Calculated properties

PET-OMat-S (machine-learned potential) run on Mo6SiGe (F4132), 2 + 2 superlattice finished: G_VRH = 116.9 GPa, VRH Young's modulus = 300.7 GPa, Poisson's ratio (Voigt–Reuss–Hill average) = 0.286, isotropic aggregate VP = 6.449 km s⁻¹, transverse acoustic velocity vT in polycrystalline form = 3.531 km s⁻¹, elastic Debye temperature θD = 475.6 K
GFN1-xTB (tight binding) run on ordered AlP0.5As0.25Sb0.25 (#8) finished: G_VRH = 28.58 GPa, VRH Young's modulus = 75.51 GPa, highest Gamma-point phonon wavenumber of the calculated cell = 415.5 cm⁻¹
MACE-MPA-0 (machine-learned potential) run on ordered Ta0.5Nb0.5As0.25P0.75 (#6), periodic 2/2 multilayer finished: G_VRH = 116.1 GPa, VRH Young's modulus = 294.1 GPa, Poisson's ratio (Voigt–Reuss–Hill average) = 0.266, isotropic aggregate VP = 6.262 km s⁻¹, transverse acoustic velocity vT in polycrystalline form = 3.534 km s⁻¹, elastic Debye temperature θD = 464.7 K
SevenNet-l3i5 (machine-learned potential) run on FeRuSiP (#6), periodic 1/1 multilayer finished: G_VRH = 85.39 GPa, VRH Young's modulus = 227.0 GPa, highest Gamma-point phonon wavenumber of the calculated cell = 429.8 cm⁻¹, Poisson's ratio (Voigt–Reuss–Hill average) = 0.329, isotropic aggregate VP = 6.839 km s⁻¹, transverse acoustic velocity vT in polycrystalline form = 3.451 km s⁻¹
PET-OMat-S (machine-learned potential) run on ordered Al0.25In0.25Ga0.5Sb (#7), periodic 2/2 multilayer finished: G_VRH = 23.79 GPa, VRH Young's modulus = 60.01 GPa
MACE-MPA-0 (machine-learned potential) run on NiVPt (#123), periodic 2/2 multilayer finished: G_VRH = 21.42 GPa, VRH Young's modulus = 61.30 GPa, Poisson's ratio (Voigt–Reuss–Hill average) = 0.431, isotropic aggregate VP = 3.986 km s⁻¹, transverse acoustic velocity vT in polycrystalline form = 1.389 km s⁻¹, elastic Debye temperature θD = 189.8 K
PET-MAD-S 1.6 (machine-learned potential) run on ordered Ta0.5Nb0.5WGeSi3 (#6), periodic 1/1 multilayer finished: G_VRH = 146.9 GPa, VRH Young's modulus = 341.5 GPa, Poisson's ratio (Voigt–Reuss–Hill average) = 0.163, isotropic aggregate VP = 6.277 km s⁻¹, transverse acoustic velocity vT in polycrystalline form = 3.985 km s⁻¹, elastic Debye temperature θD = 537.6 K
PET-OMat-S (machine-learned potential) run on CoPtGeSi (P4mm) finished: G_VRH = 57.76 GPa, VRH Young's modulus = 155.9 GPa, elastic constant C11 = 201.2 GPa, elastic constant C12 = 168.0 GPa, elastic constant C13 = 131.8 GPa, elastic constant C33 = 294.8 GPa
MACE-MPA-0 (machine-learned potential) run on TaInSeS (Pmc21), 2 + 2 superlattice finished: G_VRH = 20.77 GPa, VRH Young's modulus = 54.37 GPa, Poisson's ratio (Voigt–Reuss–Hill average) = 0.309, isotropic aggregate VP = 3.205 km s⁻¹, transverse acoustic velocity vT in polycrystalline form = 1.685 km s⁻¹, elastic Debye temperature θD = 197.0 K
PET-OMat-S (machine-learned potential) run on SnSi2 (#141) finished: G_VRH = 39.35 GPa, VRH Young's modulus = 97.69 GPa, elastic constant C11 = 119.5 GPa, elastic constant C12 = 26.33 GPa, elastic constant C13 = 43.57 GPa, elastic constant C33 = 100.3 GPa
PET-OMat-S+D3(BJ) (machine-learned potential) run on bulk Janus 3R-MoSSe finished: G_VRH = 35.83 GPa, VRH Young's modulus = 89.60 GPa, elastic constant C11 = 195.0 GPa, elastic constant C12 = 50.46 GPa, elastic constant C13 = 17.95 GPa, elastic constant C33 = 64.20 GPa
PET-OMAD-S (machine-learned potential) run on Mg2ZnCdHg2Te6 (Pmn21), 2 + 2 superlattice finished: G_VRH = 12.67 GPa, VRH Young's modulus = 34.31 GPa, Poisson's ratio (Voigt–Reuss–Hill average) = 0.354, isotropic aggregate VP = 3.095 km s⁻¹, transverse acoustic velocity vT in polycrystalline form = 1.472 km s⁻¹, elastic Debye temperature θD = 153.7 K
SevenNet-0 (machine-learned potential) run on BaSrTiRuO6 (P4/mmm), 2 + 2 superlattice finished: G_VRH = 72.35 GPa, VRH Young's modulus = 187.3 GPa, elastic constant C11 = 230.8 GPa, elastic constant C12 = 112.5 GPa, elastic constant C13 = 107.7 GPa, elastic constant C33 = 247.1 GPa
SevenNet-0 (machine-learned potential) run on YInAlN3 (#156) finished: G_VRH = 69.37 GPa, VRH Young's modulus = 184.6 GPa, elastic constant C11 = 267.1 GPa, elastic constant C12 = 146.2 GPa, elastic constant C13 = 119.0 GPa, elastic constant C33 = 331.8 GPa
MACE-MPA-0 (machine-learned potential) run on InBAl2Sb2As2 (#25) finished: G_VRH = 21.85 GPa, VRH Young's modulus = 58.12 GPa, highest Gamma-point phonon wavenumber of the calculated cell = 465.3 cm⁻¹
MACE-MPA-0 (machine-learned potential) run on TaNbRe2 (C2/m) finished: G_VRH = 123.5 GPa, VRH Young's modulus = 328.2 GPa, highest Gamma-point phonon wavenumber of the calculated cell = 204.6 cm⁻¹, Poisson's ratio (Voigt–Reuss–Hill average) = 0.329, isotropic aggregate VP = 5.419 km s⁻¹, transverse acoustic velocity vT in polycrystalline form = 2.738 km s⁻¹